NbBSe in P-3m1
functional: r²SCAN
volume: 15.8 Å³ per atom

Ta4Cu2O11 in C2, (111) facet
functional: r²SCAN+U
remark: perhaps lowered by a distortion
surface energy per unit area: 1.14 J m-2

InPdHfLi in F-43m
functional: r²SCAN
D_calc: 9.97 g/cc
E_hull (compound itself excluded from the hull): -14 meV atom⁻¹
cohesive energy per atom: 4.19 eV/atom

NiNbSrLi2Na3As4 in P1
functional: r²SCAN
magnetization M: 0.00 μ_B/atom

InKTe2 in I4/mcm
functional: r²SCAN+rVV10
elastic shear modulus: 14 GPa
modulus of elasticity: 35 GPa

Hf4Ta8Sb3As in Cm
functional: r²SCAN
D_calc: 13.90 g/cc
E_hull (compound itself excluded from the hull): 23 meV atom⁻¹
cohesive energy per atom: 6.58 eV/atom
Fermi-level density of states: 0.48 per eV per atom

ordered Ga0.75Al0.25P in P-43m
functional: HSE06
magnetization M: 0.00 μ_B/atom

AgTlI2 in I4/mcm
functional: DD-RSH-CAM with spin-orbit coupling
computed DD-RSH-CAM minimum direct gap minus fundamental gap: 0.00 eV

HfK2O3 in Cmcm
functional: r²SCAN0
clamped-ion dielectric permittivity ε(∞): 2.69
min. optical phonon freq. (Γ point): -67 cm-1
wavenumber of the highest vibrational mode at the Brillouin zone center with TO–LO splitting: 793 cm-1

RhTe in P4/nmm
functional: vdW-DF-cx
E_form: -0.22 eV/atom

Bi2Sn2Mg2YCa in P4mm
functional: r²SCAN
volume: 27.8 Å³ per atom

ZnLa2O2 in I4/mmm
functional: r²SCAN
computed electronic band gap: 0.00 eV

MoCrAlO6 in P42nm, temperature: 300
functional: r²SCAN+U
remark: without scattering by spins
largest eigenvalue of κ_lat (r2SCAN+U, phonon BTE, T = 300 K): 16.81 W/m·K
average lattice thermal conductivity of the isotopically pure crystal at room temperature (BTE, r2SCAN+U): 17.10 W/m·K
r2SCAN+U phonon thermal conductivity in the a direction at room temperature from Boltzmann transport theory: 16.60 W/m·K
lattice thermal conductivity along the b axis at room temperature (BTE, r2SCAN+U): 16.60 W/m·K
κL along c at room temperature (r2SCAN+U, phonon BTE): 16.81 W/m·K

wurtzite GeC
functional: HSE06
magnetization M: 0.00 μ_B/atom

cubic GeTe in Fm-3m, (311) surface
functional: r²SCAN
remark: perhaps lowered by a distortion
surface energy per unit area: 0.24 J m-2

Lu3O4F in C2/c
functional: r²SCAN
computed electronic band gap: 2.64 eV